First-principles data

gaseous NiF(dmap)⁻, doublet, anion of: (1-dimethylamino-2-propoxo)fluoronickel by ωB97X-D3(BJ) -> r(Ni-F) 1.888 Å, r(Ni-O) 1.942 Å, r(Ni-N) 2.142 Å, F–Ni–N valence angle 103 degrees, F–Ni–O valence angle 171 degrees, N–Ni–O valence angle 86 degrees